At the r2SCAN+rVV10 level, the etch step (*Ge)(*GeCl)(*Si)SiCl + Cl(g) → (*Ge)(*Si)SiCl2 + *GeCl• (Cl• breaking the Si-Ge dimer bond, from the Si side) on Cl-terminated Si0.5Ge0.5(100)-(2×1) surface with one Cl per dimer atom (1.22 nm² surface cell) (remark: one random arrangement of the alloy) shows a product-state length of the new Si-Cl bond of 2.07 angstrom.
At the rev-vdW-DF2//r2SCAN+rVV10 level, the reaction Ga(OCH3)2* + F* → Ga vacancy + GaF(OCH3)2(g) at a top Ga atom (originally bonded to 3 F and 2 O) on fluorinated β-Ga2O3(010), with 11.6 F per nm² (1.37 nm² cell) (remark: not checked against measurements; the surface is metastable, as it has a lower form) shows an E_des(etch product) of 4.74 eV.
According to rev-vdW-DF2, SiH2I adsorbed on Mo(321) (remark: this method missed its lab check; some starts fell apart, so it may be short-lived) has an E_form (ref. SiH4(g), HI(g), H2(g)) of -2.78 eV.
At the r²SCAN level, polar orthorhombic (Pca21) ZrO2 with Be on 3.12% of the cation sites and compensating vacancies on 1.56% of the O sites ((001) film at -2% biaxial strain, one quasi-random Zr31BeO63 cell, single domain, axis 1 the long one and 3 along the polarization as counted from fluorite) (remark: not checked against measurements) shows a piezoelectric constant e31 of -0.60 C m⁻², a piezoelectric constant e32 of -2.45 C m⁻², a piezoelectric constant e15 of 0.26 C m⁻² and a piezoelectric constant e24 of 0.94 C m⁻².
At the r2SCAN+rVV10 level, pseudomorphic Rh/Pt(110) (1 ML thick) (remark: the slab's magnetism may be an artefact) shows a work function, φ of 4.54 eV, a shortest bond from the contact layer to a substrate Pt atom of 2.63 angstrom, a net atomic charge from Bader analysis, per first-layer atom of 0.20 e, a magnitude of the Hirshfeld spin moment per top-layer atom of 1.45 Bohr magnetons and an E_d − E_F of the surface layer of -1.87 eV.
According to rev-vdW-DF2, the reaction between surface-bound CoCl2 and Al that leaves AlCl and CoCl adsorbed on a CoAl(110) surface terminated by both aluminum and cobalt (remark: this method missed its lab check; the saddle is only one stage's, and another may be higher; a lower minimum lies just before the saddle; DFT didn't follow the whole path) has an activation barrier from reactants adsorbed at infinite separation of 0.05 eV.
According to DD-PBE0 on HSE06 geometries, B on Ge's site in alpha-quartz GeO2 (P3121) (charge +1, spin 1, about C1 symmetry, nucleus: Ge with 4 O at 1.72 to 1.83 Å, 4.13 Å from the atom with the most spin) (remark: a lower, rearranged state exists; the isotropic part lacks core polarization) has a ⁷³Ge Fermi contact hyperfine interaction of 6.84 MHz and an anisotropic ⁷³Ge hyperfine coupling constant b (A∥ = a + 2b) of -0.09 MHz.
According to harmonic transition-state theory on RPBE//rev-vdW-DF2, surface reaction Ir(CH3C(O)CC(CH3)O)(CO)2* = Ir(CO)2* + CH3C(O)CC(CH3)O* at Ir(111) has a base-10 logarithm of the forward reaction rate constant in s⁻¹ at 200 °C of 11.5, a base-10 logarithm of the forward reaction rate constant in s⁻¹ at 300 °C of 11.9, a base-10 logarithm of the forward reaction rate constant in s⁻¹ at 400 °C of 12.2 and a log10 k_b (s⁻¹ per site, unit coverages) at 300 °C of 7.8.
At the r²SCAN level, an O atom (bonded to 1 In, 1 Ga and 1 Zn; 3.44 Å from the defect) at interstitial H (charge -1; as H on metal; nearest metals In at 1.8 Å, Ga at 3.0 Å, Ga at 3.0 Å, In at 3.0 Å and Zn at 3.1 Å) in amorphous InGaZnO4 of low density (4.75 g/cm³) (remark: such values missed their lab check; a learned potential made the glass; usually not the lowest form at this charge) shows a nuclear quadrupole coupling constant C_Q of ¹⁷O of 5.35 MHz and an asymmetry parameter η of the electric field gradient tensor of 0.55.
According to rev-vdW-DF2, N2 adsorbed on Ru(0001) already carrying 5.9 NH adsorbates per square nanometre (surface cell area 1.02 nm²) (remark: this method missed its lab check on clean surfaces) has a binding energy to the surface (negative if bound) of -0.84 eV and an adsorption energy difference from the bare surface (positive if weaker) of -0.10 eV.
At the harmonic transition-state theory on rev-vdW-DF2 level, the dissociation of MoO(NH2)* into MoO* and NH2* on Mo/N-terminated β-Mo2N(001) (remark: this method missed its lab check on barriers) shows a base-10 logarithm of the forward reaction rate constant in s⁻¹ at 200 °C of -0.9, a base-10 logarithm of the forward reaction rate constant in s⁻¹ at 300 °C of 1.5, a base-10 logarithm of the forward reaction rate constant in s⁻¹ at 400 °C of 3.3 and a log10 k_b (s⁻¹ per site, unit coverages) at 300 °C of 11.6.
At the r²SCAN level, vacancy-mediated Cr diffusion in CuAl2 (copper dialuminide) (No. 140) (on the Al sublattice, in a pair with one Al vacancy) shows a Q_Bader(Cr), lowest-energy state of 0.61 e, a local magnetic moment on Cr in the most stable configuration of 3.65 Bohr magnetons, a defect relaxation volume in the ground state of -7.9 Å³, a nearest chromium-aluminum separation in the lowest-energy state of 2.82 angstrom and a nearest chromium-copper separation in the lowest-energy state of 2.95 angstrom.